DFT results

- Ge (space group Fd-3m), substitutional Sn on the Ge site at a perfect screw dislocation, Burgers vector 1/2⟨110⟩, line along ⟨110⟩, core structure: glide set, reconstructed with a double period, one defect per 16.1 Å of line: DFT (r2SCAN) shortest interatomic distance to Sn at the core in charge state 0 2.6 Å, Loewdin partial charge of the tin atom at the dislocation core, for overall defect charge 0 0.24 e, separation between the most favourable binding site and the centre of the dislocation core in charge state 0 2.9 Å, excess Voronoi volume, in the undecorated dislocation core, of the lowest-energy site for defect charge 0 5.4 %